Calculated properties

r2SCAN gives AlCuIrZr [No. 216] a K0 of 179 GPa.
PBEsol gives Ti4AuAsC2 [P-6m2] a K0 of 177 GPa.